Computed values

| Formula | Case | Functional | Remark | Ruthenium 3d5/2 electron binding energy below the Fermi level after calibration against a single experimental peak [eV] | ΔBE(Ru 3d5/2) vs. the substrate peak [eV] |
|---|---|---|---|---|---|
| Ru(0001)-p(2×2)-O (θ = 1/4, hcp sites) | surface Ru atom (bonded to H, O and 9 Ru; 1.1 Å below the adsorbate-free surface's top heavy atom; one of 2 alike) beside the adsorbed product of the step Ru(dmbd)(CO)3 → C9H9O3Ru* + H* (Ru(dmbd)(CO)3 dissociates at a C-H bond of one of the diene's methyls; dmbd = 2,3-dimethylbutadiene), coverage = 0.99/nm2 | RPBE ΔSCF on r2SCAN+rVV10 geometries | its lab check passed, but had no case like this; the product may have lower forms | 280.04 | 0.05 |